Calculated properties

| compound | case | functional | remark | result |
|---|---|---|---|---|
| free-standing (112) slab of tetragonal (P42/nmc) ZrO$_2$ with 8 cation layers | Miller indices referred to a 3.6 × 3.6 × 5.2 Å cell, 3 NH$_3$ adsorbed per 37 Å² surface cell on each side | one-shot HSE06 on r²SCAN+rVV10 orbitals and geometries | not checked against measurements; the bare film is only metastable; it may have no barrier to the lower form; only metastable | mean NH$_3$ uptake energy per molecule, relative to the adsorbate-free film (negative if downhill) -0.853 eV |
| free-standing (001) slab of antipolar orthorhombic (Pbca) Hf$_{0.5}$Zr$_{0.5}$O$_2$ with 6 cation layers | cations ordered in alternating Hf and Zr planes, 2 H$_2$O added to each face of the 53 Å² surface cell, Miller indices for a 10.0 × 5.2 × 5.1 Å cell | r²SCAN+rVV10 | this method missed its lab check; the bare film is only metastable | mean H$_2$O uptake energy per molecule, relative to the adsorbate-free film (negative if downhill) -2.458 eV |